Simulation summary

| crystal | space group | system | theory | remark | result |
|---|---|---|---|---|---|
| non-crystalline In-Zn oxide of metal composition In:Zn = 1:5 | - | O atom (bonded to 3 In and 1 Zn; 3.78 Å from the defect) at interstitial H (charge +1; as a hydroxyl; nearest metals Zn at 2.3 Å, Zn at 2.4 Å, In at 2.5 Å, In at 2.7 Å and Zn at 2.9 Å) | r2SCAN | not checked against measurements; a learned potential made the glass; without the cell's charged background, about 0.2 eV higher per unit of positive charge; with the core hole its sign may differ | ΔEB(O 1s, initial state) with respect to the pristine-film O average 0.35 eV; initial-state O 1s core-level binding energy shift relative to the same atom in the defect-free structure 0.03 eV |
| pseudomorphic Al0.25Ga0.75N on GaN(0001) | - | N vacancy (charge +3; 1.0 Å into the Al0.25Ga0.75N from the interface at the Ga face (0001) of GaN; nearest its centre are Ga at 2.4 Å, Ga at 2.4 Å and Ga at 2.4 Å) in a stack | PBEsol on HSE06 geometries | atoms' shifts narrowly missed their lab check; one small model of the interface; the alloy is an ordered stand-in | defect-induced ΔEB(Ga 2p) (initial state, averaged over 3 atoms 2.4 Å from the defect center) 1.92 eV; initial-state shift in the 2p binding energy of one gallium atom caused by the defect centered 2.5 Å away 1.76 eV; initial-state N 1s CLS due to the defect, average of 3 atoms at r = 3.2 Å from the defect center, the 3rd highest of 3 sets at that distance 1.14 eV; initial-state N 1s shift from the defect for the 2nd highest-valued of 3 atom sorts at 3.2 Å from the defect's centre, averaged over 6 atoms 1.26 eV; initial-state N 1s binding-energy shift caused by the defect (mean over 3 atoms 3.2 Å from the defect's centre, the highest in value of 3 sorts there) 1.33 eV; initial-state shift in the 2p binding energy of one aluminum atom caused by the defect centered 3.2 Å away 1.18 eV |
| elementary step CH3OH* → CH3* + OH* over Mo(110) in the presence of 7.1 preadsorbed CO species per nm² | - | in-plane cell area 1.12 nm² | rev-vdW-DF2 | a lower path, on which other bonds change too, may exist | C-O bond length in the transition state (breaking bond) 2.15 angstrom; ν_imag of the transition state (magnitude, slab frozen) 440 cm^-1; Bader charge on the adsorbate in the transition state (net) -0.26 e; E_ZPE(TS) − E_ZPE(IS) -0.15 eV |
| Pd interstitial in hydrogenated amorphous silicon carbonitride (a-SiCN:H, 39 at.% H) | - | net charge 0, mean of the cells | PBEsol on r2SCAN geometries | not checked against measurements; the glass is a bond-switching model | effective migration barrier over 10 Å, measured from the lowest site 1.43 eV |
| a regular Ga-O bond near the interface of SiO2 on the polar faces of GaN | - | 0.0 Å into the GaN from interface 1, the Ga face, (0001), of GaN against SiO2, total charge 0, reaction: Ga-O + H2 → Ga-H + H-O | RPBE | one path at one site in one model; an end point may not be fully relaxed; not checked against measurements | energy barrier from the initial state to the transition state 0.16 eV; back-reaction barrier, Eb,rev 0.95 eV; energy of the final state relative to the initial state -0.79 eV |
| ordered Hf0.5Zr0.5O2 | Pc | nitrogen replacing oxygen (N_{O}), O site, 2 Hf + 1 Zr neighbours at a mean 2.11 Å, net moment 1 μB at charge 0 and 0 μB at charge -1, metastable form at charge -1 | HSE06 | one charge is never the lowest (negative U); the host also self-traps holes; such barriers missed their lab check, and real ones can be far lower | ΔEb for h⁺ capture (Marcus), initial charge state -1 0.22 eV |
| clean Si(001)-2×1, with its top layer of Ge | - | neutral Te atom on Si's site, 2.36 nm² cell | r2SCAN+rVV10 | this method missed its lab check; may include the trapping of the dopant's carrier | energy of the atom in the second layer relative to the ninth layer -1.79 eV; energy change on moving the atom from the ninth to the third layer, between dimer rows -0.80 eV; ΔE_seg (L9 → L4, trough site between dimer rows), <0 favourable -0.67 eV; segregation energy from the ninth to the sixth atomic layer, negative if favourable -0.25 eV |
| orthorhombic MoN | Pnma | interstitial tin atom (Sn_{i}) | PBEsol on r2SCAN geometries | not checked against measurements; the perfect host can distort, which makes this less sure; it pushes an atom of Mo off its site | dissolution energy of Sn, referenced to bulk Sn 10.98 eV |
| hexagonal 2H-MoTe2 (P63/mmc) with Te sites 2.08% occupied by Ge (5.4×10²⁰ dopants/cm³) | - | ordered uncharged dopants in a bulk layered crystal, r2SCAN+rVV10-optimized lattice of the undoped material, spin-orbit effects ignored | r2SCAN on r2SCAN+rVV10 geometries | not checked against measurements | host-core-aligned shift of the valence band maximum (VBM) with doping -0.020 eV; VBM spectral weight 94 %; Ge-projected weight of the valence-band edge 0.2 %; host-core-aligned shift of the conduction band minimum (CBM) with doping 0.002 eV; conduction-band-edge spectral weight after doping 92 %; Ge-projected weight of the conduction-band edge 0.5 % |
| GB diffusion of Re in the Σ5 (310)[001] symmetric tilt GB of fcc Rh | - | - | PBEsol | the same calculation in r2SCAN missed its lab check | relative energy of substitutional Re, referenced to the most stable Re state there 0.00 eV; relative energy of the substitutional Re–vacancy pair on Rh sites, referenced to the most stable Re state there 1.61 eV; ΔE of the Re interstitial or interstitialcy vs. the most stable Re configuration there 1.25 eV |
| a-Al2O3 (7.2 OH/nm²) | - | surface Al atom (bonded to 5 O, and to O of the adsorbate; 3.4 Å below the adsorbate-free surface's top heavy atom) beside reacted OH (turned into H2O (with H from the slab, on Al)), coverage 0.90 × 10¹⁴ cm⁻² | r2SCAN on r2SCAN+rVV10 geometries | one small patch, and a learned potential made the glass; the surface is metastable, as it has a lower form; other products may be lower | Bader atomic charge q(Al) in the electronic ground state 2.52 e; final-state Bader charge of Al, including the core-hole charge 2.99 e |
| Co diffusion along the coherent interface of Cu(111) with two sheets of h-BN | - | commensurate 1:1 interface supercell, rotated 0°, BN strained 0.7%/0.7% | r2SCAN+rVV10 | the same calculation in r2SCAN missed its lab check; an idealized interface | diffusion activation energy along [-101], including any defect formation 1.48 eV; diffusion activation energy along [1-21], including any defect formation 1.48 eV; minimum activation energy over directions, referenced to bulk diffusion -0.63 eV; segregation-corrected activation energy difference, Qgb + E_seg − Q_bulk (easiest direction) -0.62 eV |
| reaction SiH3N(CH3)2* → N(CH3)2* + SiH3* on Si-terminated C54-TiSi2(111) precovered with 3.7 N(CH3)2 per nm² | - | in-plane cell area 1.36 nm² | rev-vdW-DF2 | this method missed its lab check on clean surfaces' barriers; an adsorbed state may be short-lived; it may split as it lands; the layer rearranges into a higher form than its reference, and a lower one may exist; the barrier may be far too high, as the top wasn't joined to the reactant; no saddle, as the path falls straight to the products | energy barrier of the proposed pathway from the adsorbed reactant 1.11 eV |
| SiO2(101) (α-cristobalite, 4.9 single silanols/nm²) | - | band of the umbrella of CH3 bonded to Al (3 modes per cell) at the reacting site after the step O-SiMe3* + [AlMe2(OiPr)]2 → O-Al2Me3(OiPr)2* + SiMe4 (earlier: SiMe3(NMe2) binds at O-H and loses NMe2 as HNMe2), in-plane cell area of 1.6 nm² | r2SCAN+rVV10 | such values missed their lab check in r2SCAN+rVV10; the product may have lower forms | intensity-weighted mean harmonic frequency 1202 cm^-1; harmonic band position after H → D exchange 950 cm^-1 |
| cubic TiN | Fm-3m | beryllium interstitial migration | r2SCAN | not checked against measurements | migration barrier in all three dimensions 1.95 eV; solution energy at the highest saddle point, relative to bulk Be 5.98 eV |
| amorphous 2:3:1 indium-gallium-zinc oxide | - | Ga atom (bonded to 4 O; 3.36 Å from the defect) at an O vacancy (charge +2; the missing O was bonded to 1 In and 2 Ga; nearest metals Ga at 2.4 Å, In at 2.5 Å, Ga at 3.4 Å, In at 3.4 Å and Ga at 3.4 Å) | LAK on r2SCAN geometries | such values missed their lab check; a learned potential made the glass; includes a lasting rearrangement of the glass | ⁷¹Ga NMR quadrupolar coupling parameter C_Q 15.7 MHz |
| heavily Si-doped diamond (Fd-3m, doping concentration 2.8 × 10²¹ cm⁻³, 1.56% of C lattice sites) | - | neutral dopants in a periodic supercell, undoped r2SCAN lattice parameters, without SOC | LAK on r2SCAN geometries | not checked against measurements | number of free charge carriers in the host bands per impurity atom 0.00 |
| low-density amorphous structure of InGaZnO4 at 5.53 grams per cubic centimetre | - | O atom (neighbours In at 2.10 Å (which has 5 O), In at 2.17 Å (5 O), In at 2.26 Å (6 O), In at 2.35 Å (6 O); 2.31 Å from the defect) at an O vacancy (charge +2; the missing O was bonded to 2 In and 2 Ga; nearest metals In at 2.3 Å, Ga at 2.5 Å, In at 2.6 Å, Ga at 3.0 Å and Ga at 3.3 Å), convolved with a 1 eV broadening function, energies calibrated on the observed peak of ZnO | r2SCAN with half a core hole | such values missed their lab check; a learned potential made the glass | rising-edge energy at 0.25 Mb in the O K-edge absorption spectrum 531.58 eV; center of gravity of the O K-edge absorption from 528 to 548 eV 537.95 eV; position of the 1st of 2 absorption peaks at the O K edge 533.5 eV; O K-edge photoabsorption peak location (no. 2 of 2) 538.1 eV |
| O vacancy near the interface of a Hf0.5Zr0.5O2 and SiO2 bilayer on Si(001), Hf0.5Zr0.5O2 outermost | - | 0.1 Å into amorphous Hf0.5Zr0.5O2 from interface 2, the first SiO2/Hf0.5Zr0.5O2 interface | r2SCAN | one site in one model; shallow levels aren't counted; the defect moves or rebonds away from this site; includes a wider rearrangement of the stack; a lower state of another sort isn't counted; a lower structure may be missing | most stable defect charge state with the Fermi energy at the top of the silicon valence band 2 e; stable charge q with the Fermi energy at the bottom of the Si conduction band 0.00 e |
| B2H6 adsorbed on bare θ-TaN(0001), ending in Ta | - | coverage 1.12 per nm², reacted: split into BH (on Ta), 3 × H (on Ta) and BH2 (on Ta), 5 B-H bonds opened | r2SCAN+rVV10 | the surface is metastable, as it has a lower form | adsorbate Bader charge (all original atoms) -3.15 e; change in work function on adsorption (ΔΦ) -0.29 eV |
| one NH3 molecule on free-standing monolayer h-BN with a 16-atom hole (four rings, fused as in pyrene) whose 10 rim atoms each carry one H | - | the relaxed defect's two sides differ, and one is called the upper | r2SCAN+rVV10 | r2SCAN+rVV10 missed its lab check on the few such cases measured | adsorption energy (in its physisorption well on the way out below, negative if bound) -0.330 eV; adsorption energy (in its physisorption well on the upper side on the way in, negative if bound) -0.320 eV; barrier to pass through the sheet from its deepest physisorption well 0.031 eV |
| zincite (ZnO) | - | tin–vacancy complex (Sn_{Zn}–V_{O}), most favourable atomic arrangement for each defect charge | HSE06 | not checked against measurements | defect relaxation volume in charge state +2 at EF = E_VBM 10.5 Å^3; relaxation volume ΔV_rel of the +2 charge state, Fermi energy at the conduction band edge 15.6 Å^3; dE_f/dε_∥ ((001) biaxial strain, tension positive, charge state +2, EF = E_VBM) -131 meV/%; dE_f/dε for uniaxial stress ∥ [100] (ε > 0 in tension, q = +2, EF = E_VBM, min. over orientations) -40 meV/%; max. dE_f/dε over orientations (uniaxial stress ∥ [100], tensile ε > 0, q = +2, EF = E_VBM) -35 meV/% |
| reaction ScCp3* → ScCp2* + (Cp)* on Sc/Si-terminated ScSi(010) (axes c < a < b) | - | - | optB88-vdW//rev-vdW-DF2 | the same calculation in rev-vdW-DF2 missed its lab check; an adsorbate's ring lies on the surface, and has nearly left its metal; only an estimate, as no saddle converged | barrier height from the adsorbed reactant to the transition state 0.02 eV |
| Ge(100)-(2×1) with one SH and one H on each dimer, all SH on the same side of the dimer row | - | etch step (*Ge)2(*GeH)Ge(SH) + H2O(g) → (*Ge)(*GeH)Ge(OH)(SH) + *GeH (H2O breaking the Ge-Ge back bond), site atom Ge initially bonded to S (2.26 Å) and three Ge (2.45, 2.46, 2.50 Å), 1.28 nm² supercell | r2SCAN+rVV10 | - | equilibrium length of the newly formed Ge-O bond in the optimized product structure 1.80 angstrom; equilibrium length of the newly formed Ge-H bond in the optimized product structure 1.53 angstrom |